Computed values

Cs₂H₆IrK (Fm3̄m, no. 225) | MACE-MPA-0 (machine-learned potential) | energy of formation: -0.39 eV per atom